With LC-ωPBE-D3(BJ)/SMD//B3LYP-D4 with no outer waters, we obtain for the aqueous conversion of [FeCl(H2O)5]⁺ (octahedral, quintet) to [FeCl(H2O)4]⁺ (trigonal bipyramidal, quintet) (balanced by liquid water) (remark: not checked against measurements) a standard Gibbs energy difference (products − reactants) at 25 °C of 5.2 kJ mol⁻¹.
Calculations on the aqueous conversion of [Ru(C7H4O3)(H2O)4]⁺ (octahedral, doublet, ligand bound by 1 carboxyl O and 1 phenolic O) to [Ru(C7H5O3)(OH)(H2O)4]⁺ (octahedral, doublet, ligand bound by 1 carboxyl O, protonated at phenolic O) (balanced by liquid water; ligand, in any protonation state: salicylate) with ωB97M-V/SMD//B3LYP-D4 with no outer waters (remark: not checked against measurements) yield a standard Gibbs energy difference (products − reactants) at 25 °C of 12.7 kJ mol⁻¹.
With r²SCAN-D4/SMD//B3LYP-D4 with no outer waters, we obtain for the aqueous conversion of [Ni(C6H8N3O2)(H2O)3]⁺ (octahedral, triplet, ligand bound by 1 amine N, 1 carboxyl O and 1 ring N, protonated at ring N) to [Ni(C6H8N3O2)(H2O)4]⁺ (octahedral, triplet, ligand bound by 1 amine N and 1 ring N, protonated at ring N) (balanced by liquid water; ligand, in any protonation state: L-histidinate) (remark: not checked against measurements) a standard Gibbs energy difference (products − reactants) at 25 °C of 19.9 kJ mol⁻¹.
Calculations on the aqueous conversion of [Ni(C6H6NO6)(H2O)2]⁻ (octahedral, triplet, ligand bound by 1 amine N and 3 carboxyl O) to [Ni(C6H6NO6)(H2O)]⁻ (square pyramidal, triplet, ligand bound by 1 amine N and 3 carboxyl O) (balanced by liquid water; ligand, in any protonation state: nitrilotriacetate) with PBE0-D3(BJ)/SMD//B3LYP-D4 with no outer waters (remark: not checked against measurements) yield a standard Gibbs energy difference (products − reactants) at 25 °C of 12.9 kJ mol⁻¹.
Calculations on the aqueous conversion of [Zn(C2H7NO)(H2O)4]²⁺ (octahedral, singlet, ligand bound by 1 alcohol OH and 1 amine N, protonated at coordinated alcohol O) to [Zn(C2H7NO)(H2O)3]²⁺ (trigonal bipyramidal, singlet, ligand bound by 1 alcohol OH and 1 amine N, protonated at coordinated alcohol O) (balanced by liquid water; ligand, in any protonation state: ethanolamine) with LC-ωPBE-D3(BJ)/SMD//B3LYP-D4 with no outer waters (remark: not checked against measurements) yield a standard Gibbs energy difference (products − reactants) at 25 °C of 3.5 kJ mol⁻¹.
Calculations on the aqueous conversion of [Si(C7H4O3)(OH)3]⁻ (trigonal bipyramidal, singlet, ligand bound by 1 carboxyl O and 1 phenolic O) to [SiO(C7H4O3)(OH)]⁻ (tetrahedral, singlet, ligand bound by 1 carboxyl O and 1 phenolic O) (balanced by liquid water; ligand, in any protonation state: salicylate) with ωB97M-V/SMD//B3LYP-D4 with no outer waters (remark: not checked against measurements) yield a standard Gibbs energy difference (products − reactants) at 25 °C of 25.2 kJ mol⁻¹.
With r²SCAN-D4/SMD//B3LYP-D4 with no outer waters, we obtain for the aqueous conversion of [MoCl(OH)5]²⁻ (octahedral, triplet) to [MoOCl(OH)3]²⁻ (trigonal bipyramidal, triplet) (equation balanced using liquid H2O) (remark: not checked against measurements) a standard Gibbs energy difference (products − reactants) at 25 °C of 18.8 kJ mol⁻¹.
With LC-ωPBE-D3(BJ)/SMD//B3LYP-D4 with no outer waters, we obtain for the aqueous conversion of [In(C3H5NO2S)(H2O)4]⁺ (distorted octahedral, singlet, ligand bound by 1 amine N and 1 thiol S) to [In(C3H5NO2S)(H2O)5]⁺ (pentagonal bipyramidal, singlet, ligand bound by 1 amine N and 1 thiol S) (balanced by liquid water; ligand, in any protonation state: L-cysteinate) (remark: not checked against measurements) a standard Gibbs energy difference (products − reactants) at 25 °C of 32.2 kJ mol⁻¹.